According to LDA, BaTiO3 (Amm2) (+2.4% biaxial strain in the (001) plane) has a hole mass (harmonic mean over directions) of 1.216 m_e.
According to AM05, Al3PAs2 (P3m1) (same cell size and shape as Ga3PAs2) has a hole mass (harmonic mean over directions) of 0.268 m_e.
According to r2SCAN, cubic perovskite lead titanium oxide has a hole mass (harmonic mean over directions) of 0.451 m_e.
According to r2SCAN, Cd4Sb6ICl (C2) has a hole mass (harmonic mean over directions) of 0.572 m_e.
At the GLLB-SC level, GeSiO4 (C2) (+0.8% (001) biaxial strain) (remark: doubtful) shows a hole mass (harmonic mean over directions) of 4.408 m_e.
At the PBEsol level, scandium copper gallium oxide (ScCu2GaO4) (P-3m1) (remark: doubtful) shows a hole mass (harmonic mean over directions) of 1.166 m_e.
At the PBE level, Si2GeO6 (C2) (+1.2% (001) biaxial strain) (remark: doubtful) shows a hole mass (harmonic mean over directions) of 3.247 m_e.
At the PBE+D3 level, Ge3Si3N8 (Pm) (+1% (010) biaxial strain) (remark: doubtful) shows a hole mass (harmonic mean over directions) of 1.179 m_e.
According to PBE+D3(BJ), I-aurous bromide (-1.5% (001) biaxial strain) has a hole mass (harmonic mean over directions) of 0.415 m_e, an energy relative to the unstrained cell of 0.972 meV/atom and a mean in-plane stress, positive in tension of -0.331 GPa.
According to PBEsol, RuAsP (Pmn21) (remark: doubtful) has a hole mass (harmonic mean over directions) of 0.309 m_e.
At the PBE level, TiSiC2 (P-4m2) shows a hole mass (harmonic mean over directions) of 1.238 m_e, a shear modulus (Hill average) of 61.67 GPa, a Young's modulus (Hill average) of 166.1 GPa, an elastic constant C11 of 345.7 GPa and an elastic constant C12 of 62.34 GPa.
At the PBEsol+D3 level, GaAlP2 (Cm) (-1.2% uniaxial strain along [010]) shows a hole mass (harmonic mean over directions) of 0.347 m_e.